Calculated properties

PET-OMat-S+D3(BJ) (machine-learned potential) predicts that a neutral missing sulfur atom (v(S)) (site 3 of 4) in orthorhombic MoW₃S₈ (Imm2, orthorhombic) (vs. pure elements, 24 atoms/cell) has a defect formation energy of 3.6 eV.

PBE+D3(BJ) gives neutral fluorine at an interstitial site (Fᵢ) in trigonal Hf₂SSeTe₂ (P3m1, trigonal) (vs. pure elements, 24 atoms/cell) a defect formation energy of -2.7 eV.

LDA gives a neutral selenium-on-tellurium antisite (Se(Te)) in trigonal Cd₂SeTe (P3m1, trigonal) (vs. pure elements, 36 atoms/cell) a defect formation energy of -0.4 eV.

PET-OMat-S (machine-learned potential) gives a neutral missing sulfur atom (v(S)) (site 2 of 3) in monoclinic PdTa₂S₆ (C2/m, monoclinic) (vs. pure elements, 27 atoms/cell) (remark: doubtful: it includes the strain energy of another functional's geometry) a defect formation energy of 2.1 eV.

GGA-PBE predicts that a neutral Ge vacancy (site 3 of 7) in SnGe7 (P3m1) (32-atom cell, Sn-rich) (remark: doubtful: it includes the strain energy of another functional's geometry) has a defect formation energy of 1.7 eV.

r²SCAN predicts that a neutral missing nitrogen atom (v(N)) (next to 3 Al and 3 Ga) in trigonal Al₂GaN₃ (P-3m1, trigonal) (vs. pure elements, 24 atoms/cell) has a defect formation energy of 4.7 eV.

GGA-PBEsol predicts that a neutral missing silicon atom (v(Si)) (next to 4 Si) in cubic Sn₃Si₅ (P-43m, cubic) (32-atom supercell, Sn-rich conditions) has a defect formation energy of 3.4 eV.

GGA-PBE predicts that a neutral bismuth-on-vanadium antisite (Bi(V)) in orthorhombic VBiO₄ (vs. pure elements, 48 atoms/cell) has a defect formation energy of 6.9 eV.